Eu2SiO4 in Cmcm, No. 63; the learned potential PET-OMATPES, at its own relaxed structure and not DFT's; volume V from ML-potential-only geometry optimization: 14.75 Å³/atom; formation energy from geometry optimization with a machine learning interatomic potential alone: -3.170 eV atom⁻¹; energy above hull after MLIP-only relaxation: 0.0 meV atom⁻¹
Rh4Mn3Sb3 in P-3m1, No. 164; a learned potential, which relaxed it where DFT didn't; volume V from ML-potential-only geometry optimization: 17.30 Å³/atom; formation energy from geometry optimization with a machine learning interatomic potential alone: -0.487 eV atom⁻¹; energy above hull after MLIP-only relaxation: -13 meV atom⁻¹
Ba2FeReO6 in P63mc; a learned potential, which relaxed it where DFT didn't; volume V from ML-potential-only geometry optimization: 13.43 Å³/atom; formation energy from geometry optimization with a machine learning interatomic potential alone: -2.399 eV atom⁻¹; energy above hull after MLIP-only relaxation: 36 meV atom⁻¹
WFe3N4 in Pm-3m, No. 221; a learned potential, which relaxed it where DFT didn't; volume V from ML-potential-only geometry optimization: 9.33 Å³/atom; formation energy from geometry optimization with a machine learning interatomic potential alone: 0.047 eV atom⁻¹; energy above hull after MLIP-only relaxation: 221 meV atom⁻¹
ScHoO3 in R32, No. 155; the learned potential PET-OMat, at its own relaxed structure and not DFT's; volume V from ML-potential-only geometry optimization: 13.22 Å³/atom; formation energy from geometry optimization with a machine learning interatomic potential alone: -3.516 eV atom⁻¹; energy above hull after MLIP-only relaxation: 70 meV atom⁻¹
MoUP in P-62m, No. 189; the learned potential PET-OMATPES, at its own relaxed structure and not DFT's; volume V from ML-potential-only geometry optimization: 17.80 Å³/atom; formation energy from geometry optimization with a machine learning interatomic potential alone: -0.634 eV atom⁻¹; energy above hull after MLIP-only relaxation: 251 meV atom⁻¹
Ta2Mo2CoP in P4/m; the learned potential PET-OMATPES, at its own relaxed structure and not DFT's; volume V from ML-potential-only geometry optimization: 14.70 Å³/atom; formation energy from geometry optimization with a machine learning interatomic potential alone: -0.312 eV atom⁻¹; energy above hull after MLIP-only relaxation: 176 meV atom⁻¹
ScY3O6 in Cmc2_1, No. 36; the learned potential PET-MAD, at its own relaxed structure and not DFT's; volume V from ML-potential-only geometry optimization: 13.50 Å³/atom; formation energy from geometry optimization with a machine learning interatomic potential alone: -3.830 eV atom⁻¹; energy above hull after MLIP-only relaxation: 69 meV atom⁻¹